With HSE06+D3, we obtain for chromium dibromide [Cmc2_1] (remark: not the ground state) a computed bandgap energy of 2.8 eV.
With DFT-PBEsol, we obtain for palmierite-type strontium orthovanadate (-1.5% biaxial strain in the (0001) plane) a computed bandgap energy of 3.6 eV. In the lab, unstrained Sr3V2O8 (rhombohedral, R-3m) shows an optical gap of 3.85 eV (fundamental absorption boundary, optical absorption).
Calculations on Hf5TaC6 [C2/m] with PET-OMAD-S (machine-learned potential) yield a lowest optical phonon frequency at Γ (imaginary shown as negative) of 128.0 cm-1.
With PET-OMAD-S (machine-learned potential), we obtain for CsK5As2 [P3m1] a G_Hill of 7.10 GPa, a Young's modulus E in the Hill approximation of 18.04 GPa, an elastic stiffness constant C11 of 23.51 GPa, an elastic stiffness constant C12 of 9.97 GPa, an elastic stiffness constant C13 of 5.81 GPa and an elastic stiffness constant C33 of 27.85 GPa.
Calculations on USbBi [P4/nmm] (+2.4% biaxial strain in the (001) plane) with DFT-PBEsol yield a (001) out-of-plane strain of -1.285 %.
Calculations on RhAgIr6 [P4/mmm] with HSE12s (remark: without LO-TO splitting) yield an ω_max(Γ) of 231 cm-1.
With vdW-DF, we obtain for YGaI2Cl2 [P-1] (-2% biaxial strain in the (001) plane) a hole effective mass mh* harmonically averaged over directions of 0.717 m0.
Calculations on W2Au10Zn3Pd [Amm2] (-1% biaxial strain in the (001) plane) with DFT (r2SCAN) yield a longest Au bond length in the first coordination shell of 3.050 Å and a (001) out-of-plane strain of 1.462 %.